Calculated properties

At the r²SCAN level, BiC₂Sc₄Si (space group P-6m2) shows a modulus of rigidity (G) of 64.2 GPa, a modulus of elasticity in tension of 159 GPa, a Poisson's coefficient ν of 0.24, a crystallographic density D_x of 5.19 g/cm^3, a bulk modulus B of 103 GPa and a universal elastic anisotropy (A_U) of 0.08. According to r2SCAN+U, Magnéli phase O₁₃Ti₇ has a modulus of rigidity (G) of 93.5 GPa, a modulus of elasticity in tension of 242 GPa, a Poisson's coefficient ν of 0.29, a crystallographic density D_x of 4.23 g/cm^3, a bulk modulus B of 195 GPa and a universal elastic anisotropy (A_U) of 0.35.